OH-terminated α-cristobalite SiO2(101) bearing 4.9 single Si–OH groups per square nanometer, surface O atom (bonded to Si, and to Zr of the adsorbate; 0.4 Å below the adsorbate-free surface's top heavy atom) beside the adsorbed product of the step O-Zr(NEtMe)3* + O3 → O-Zr(NEtMe)2(NMeCHMe-OOOH)* (earlier: Zr(NEtMe)4 binds at O-H and loses NEtMe as HNEtMe), areal coverage of 0.61 per square nanometer
functional: r²SCAN+rVV10
remark: the product may have lower forms
bond length O-Si: 1.59 Å
bond length O-Zr (to the adsorbate): 2.03 Å